Computed values

LDA run on In5GaP4As2 (P-4m2), neutral As vacancy, 24-atom supercell, referenced to the pure elements finished: defect formation energy = 2.15 eV
GGA-PBEsol run on SrMg2Zn2 (I4/mmm), neutral Zn vacancy, 25-atom cell, from the pure elements finished: defect formation energy = 0.78 eV
mBEEF run on AuAg7 (Fm-3m), neutral O interstitial, 32-atom cell, Au-rich (remark: doubtful: it includes the strain energy of another functional's geometry) finished: defect formation energy = 0.79 eV
r²SCAN run on Ga4NP3 (P3m1), neutral P on the N site, 32-atom supercell, referenced to the pure elements finished: defect formation energy = -1.16 eV
optB88-vdW run on Hf2Zr2NbS10 (P-3m1), neutral Nb interstitial, 45-atom supercell, referenced to the pure elements (remark: doubtful: it includes the strain energy of another functional's geometry) finished: defect formation energy = 0.34 eV
r²SCAN run on ZrGa2Al (I-4m2), neutral Ga-on-Al antisite, 36-atom cell, from the pure elements finished: defect formation energy = 0.08 eV
r²SCAN run on Au7AgGa2Sb2 (I4/mmm), neutral Sb vacancy, 24-atom cell, from the pure elements finished: defect formation energy = 0.55 eV
HSE06 run on Al7P3As4 (R3m), neutral As vacancy (site 4 of 4), 42-atom cell, from the pure elements (remark: doubtful: it includes the strain energy of another functional's geometry) finished: defect formation energy = 4.46 eV
HSE06+D3(BJ) run on ZnSbI (Cmcm), neutral Zn interstitial, 30-atom cell, from the pure elements (remark: doubtful: it includes the strain energy of another functional's geometry) finished: defect formation energy = 1.55 eV
SOGGA11 run on Be2Zn3SSe4 (I-4m2), neutral Se interstitial, 50-atom cell, from the pure elements (remark: doubtful: it includes the strain energy of another functional's geometry) finished: defect formation energy = 2.13 eV
r²SCAN run on InAl3P2As2 (P3m1), neutral As vacancy (next to 3 Al and 1 In), 72-atom supercell, referenced to the pure elements (remark: doubtful) finished: defect formation energy = 4.23 eV
r2SCAN+D3(BJ)-ATM run on ZrTiSn2Se8 (P3m1), neutral Se vacancy (site 8 of 8), 48-atom supercell, referenced to the pure elements finished: defect formation energy = 3.66 eV
PET-OMat-S (machine-learned potential) run on ScRh2NiB (P4/mmm), neutral B vacancy, 30-atom supercell, referenced to the pure elements finished: defect formation energy = 0.74 eV
r2SCAN+SOC run on Pt6AuGa (P4/mmm), neutral Ga vacancy, 32-atom supercell, referenced to the pure elements finished: defect formation energy = 2.31 eV
r²SCAN run on CdZn3Te4 (P1), neutral Zn vacancy (site 1 of 3), 32-atom supercell, referenced to the pure elements finished: defect formation energy = 2.69 eV
GGA-PBEsol run on La6AsP2Se3 (C2/m), neutral As interstitial, 36-atom supercell, referenced to the pure elements finished: defect formation energy = 1.85 eV
r²SCAN run on SnSiGe2 (Pmc2_1), neutral Ge vacancy (site 4 of 4), 32-atom supercell, referenced to the pure elements (remark: doubtful) finished: defect formation energy = 1.89 eV
LDA run on ScAl2 (Cmmm), neutral Al vacancy, 72-atom cell, Al-rich (remark: doubtful: it includes the strain energy of another functional's geometry) finished: defect formation energy = 1.71 eV
HSE06 run on PbSeO4 (P21/c), neutral Pb vacancy, 24-atom cell, from the pure elements finished: defect formation energy = 6.93 eV
SevenNet-l3i5 (machine-learned potential) run on Y2Sc4Ge3O2 (I4/mmm), neutral H interstitial, 33-atom cell, from the pure elements finished: defect formation energy = -0.28 eV
WC run on MgHg2Zn2S5 (R3m), neutral Mg-on-Zn antisite (site 2 of 2), 30-atom cell, from the pure elements (remark: doubtful: it includes the strain energy of another functional's geometry) finished: defect formation energy = -1.47 eV
AM05 run on La2CoZnBi (P4/mmm), neutral H interstitial, 30-atom supercell, referenced to the pure elements (remark: doubtful: it includes the strain energy of another functional's geometry) finished: defect formation energy = 0.23 eV
GGA-PBEsol run on CdZn5O6 (C222), neutral O vacancy (next to 1 Cd and 3 Zn), 24-atom supercell, referenced to the pure elements finished: defect formation energy = 3.21 eV
SevenNet-l3i5 (machine-learned potential) run on tantalum carbide (P6_3/mmc), neutral O interstitial, supercell of 36 atoms, under tantalum-rich conditions finished: defect formation energy = 0.80 eV